Computed values

| Crystal | Case | Method | Remark | Interatomic distance between bonded Ru and H atoms [Å] | Shortest Ru–Al bond length [Å] | Length of the longest ruthenium–aluminum bond [Å] | Smallest bond length d(Ru–Ru) [Å] | Length of the longest ruthenium–ruthenium bond [Å] |
|---|---|---|---|---|---|---|---|---|
| bare (110) face of RuAl | surface Ru atom (bonded to H, 6 Al and 4 Ru; level with the adsorbate-free surface's top heavy atom) beside reacted RuCp2 (split into C10H9Ru (on Al and Ru) and H (on Ru)), θ = 1.00 nm⁻² | r2SCAN+rVV10 | other products may be lower | 1.83 | 2.57 | 2.61 | 2.92 | 3.02 |